| crystal | space group | theory | remark | top optical phonon [cm-1] |
|---|---|---|---|---|
| hcp Ru | No. 194 | MACE-MPA-0 (machine-learned potential) | without LO-TO splitting | 201 |
| ZrNbSi2 | No. 47 | PET-OMAD-S (machine-learned potential) | without LO-TO splitting | 398 |